DFT results

Compound, Space group, Case, Theory, Remark, Result
NbRh2Ru2W, Imm2, -, LDA, -, density of states N(E) averaged over approximately E_F ± 0.2 eV 1.293 states/eV per atom
HgSe3Sn2, I4/mmm, -, TASK, -, density of states N(E) averaged over approximately E_F ± 0.2 eV 0.279 states/eV per atom
Ag4Pt, R-3m, -, BEEF-vdW, -, density of states N(E) averaged over approximately E_F ± 0.2 eV 0.339 states/eV per atom
LuNiPt2, P4/mmm, -, r²SCAN, -, density of states N(E) averaged over approximately E_F ± 0.2 eV 0.580 states/eV per atom; Fermi-surface average of v_F 3.589 10⁵ m/s; electron spin polarization in an energy window around E_F -65.39 %; VRH shear modulus G 84.07 GPa; modulus of elasticity (Hill average) 218.7 GPa; elastic stiffness coefficient c11 261.2 GPa
AlCu2MnO4, P-3m1, -, PBEsol, -, density of states N(E) averaged over approximately E_F ± 0.2 eV 0.222 states/eV per atom; electron spin polarization in an energy window around E_F -93.87 %; maximum local spin moment 1.962 μ_B
NbMoAl6, P4/mmm, -4.5% uniaxial strain along [001], rVV10, -, density of states N(E) averaged over approximately E_F ± 0.2 eV 0.495 states/eV per atom; ΔE vs. the undeformed cell 24.03 meV/atom; applied uniaxial stress (σ > 0 for tension) -11.23 GPa
Ge5Nb3Sn, C2, -, HSE06, -, density of states N(E) averaged over approximately E_F ± 0.2 eV 0.344 states/eV per atom
Co2FeGe4, C2/m, -, BEEF-vdW, -, density of states N(E) averaged over approximately E_F ± 0.2 eV 0.484 states/eV per atom; electron spin polarization in an energy window around E_F -23.70 %; maximum local spin moment 0.396 μ_B
Au7Ge, Fm-3m, -, HSE06, doubtful, density of states N(E) averaged over approximately E_F ± 0.2 eV 0.287 states/eV per atom
CrMoO6Sr, Cm, -, PBEsol, -, density of states N(E) averaged over approximately E_F ± 0.2 eV 0.411 states/eV per atom; electron spin polarization in an energy window around E_F 99.28 %; maximum local spin moment 1.335 μ_B
SrIn, Pm-3m, -, r²SCAN, -, density of states N(E) averaged over approximately E_F ± 0.2 eV 0.537 states/eV per atom; Fermi-surface average of v_F 8.238 10⁵ m/s; VRH shear modulus G 19.50 GPa; modulus of elasticity (Hill average) 48.21 GPa; ΔE (vs. R-3m phase) -90.71 meV/atom; ν_VRH 0.236
MnP-type SV, -, -, r²SCAN, -, density of states N(E) averaged over approximately E_F ± 0.2 eV 0.878 states/eV per atom